First-principles data

Compound & Case & Functional & Remark & Result \\
\hline
reaction cyclo[CH2CH2CHCHCH]* → CpH* + H* on Si-terminated hexagonal MoSi2(10-11) & - & r²SCAN+rVV10//rev-vdW-DF2 & the same calculation in rev-vdW-DF2 missed its lab check & activation barrier from the adsorbed reactant 1.13 eV \\
CH$_{4}$* → CH$_{3}$* + H* on the Si-terminated Mo$_{3}$Si(110) surface & - & r²SCAN+rVV10//rev-vdW-DF2 & the same calculation in rev-vdW-DF2 missed its lab check; the barrier may be too low, as DFT didn't follow the whole path & activation barrier from the adsorbed reactant 1.12 eV; energy of the transition state relative to the gas-phase reactant 0.95 eV \\
SiF(CH$_{3}$)$_{3}$(ads) → SiF(CH$_{3}$)$_{2}$(ads) + CH$_{3}$(ads) on Mo(110) & - & RPBE//rev-vdW-DF2 & a lower path, on which other bonds change too, may exist; the reactant is unbound in this method, so this means little & activation barrier from the adsorbed reactant 1.80 eV \\
scission of chemisorbed C$_{2}$H$_{5}$ into adsorbed CH$_{3}$ and adsorbed CH$_{2}$ on CsCl-type RuSi(110) with Ru/Si termination & - & rev-vdW-DF2 & this method missed its lab check & activation barrier from the adsorbed reactant 1.69 eV \\
dissociation of adsorbed cyclo[C(C(C)(CH$_{2}$))CHCHC(CH$_{2}$)CHCH] into cyclo[C(C(C)(CH))CHCHC(CH$_{2}$)CHCH]* and H* on Ru(0001) & - & RPBE//rev-vdW-DF2 & - & activation barrier from the adsorbed reactant 0.87 eV \\
the reaction CHOH* → COH* + H* on N-terminated ε-TaN(10-11) & - & optB88-vdW//rev-vdW-DF2 & the same calculation in rev-vdW-DF2 missed its lab check & activation barrier from the adsorbed reactant 0.74 eV \\
BHOC(CF$_{3}$)(CHC(CF$_{3}$)(O))* → hfac* + BH* on Ir(211) & hfac: hexafluoroacetylacetonate & rev-vdW-DF2 & this method missed its lab check & activation barrier from the adsorbed reactant 0.91 eV \\
reaction Ti(cyclo[CCHCHCHCHCH])(C6H6)* → Ti(C6H6)* + cyclo[CCHCHCHCHCH]* on Si-terminated C54-TiSi2(111) & - & optB88-vdW//rev-vdW-DF2 & the same calculation in rev-vdW-DF2 missed its lab check; the saddle has no imaginary mode on a rigid slab & activation barrier from the adsorbed reactant 0.28 eV \\